DFT results

We ran DFT (r2SCAN) on Ni2MnP (space group Fm-3m, cubic) and found that its magnetic moment is 1.06 Bohr magnetons per atom.

We ran DFT (PBEsol) on Co4NbTa (space group R-3m, rhombohedral) and found that its magnetic moment is 0.10 Bohr magnetons per atom.